Simulation summary

Formula & Case & Method & Remark & Result \\
\hline
antipolar o-ZrO2 (Pbca) with Sn substituted at 6.25% of the cation sites & +2% biaxial strain relative to the polar phase's (001) plane, lowest-energy orientation for this phase, one Zr30Sn2O64 SQS cell & r²SCAN+rVV10 & - & effective coordination number of Sn 6.8; average bond length lav of Sn 2.149 Å; effective coordination number of Zr 6.8; average bond length lav of Zr 2.164 Å; effective coordination number of O 3.4; average bond length lav of O 2.160 Å \\
tin-doped Hf0.5Zr0.5O2, orthorhombic, space group Pbcn (No. 60), 6.25% cation-site doping & 0% biaxial strain relative to the polar phase's (001) plane, lowest-energy orientation for this phase, one Hf15Zr15Sn2O64 SQS cell & r²SCAN+rVV10 & - & effective coordination number of Sn 5.9; average bond length lav of Sn 2.076 Å; effective coordination number of Hf 5.9; average bond length lav of Hf 2.092 Å; effective coordination number of Zr 5.8; average bond length lav of Zr 2.108 Å \\
(101)-oriented TiO2/SnO2 superlattice in the rutile structure & 3 then 1 cation planes per repeat, zero-stress cell, Pc (No. 7) & r²SCAN+rVV10 & not checked against measurements; the rutile cell can't hold a distortion that may lower it & effective coordination number of Sn 6; max. Sn displacement from ideal site 0.00 Å; max. O displacement from ideal site 0.12 Å \\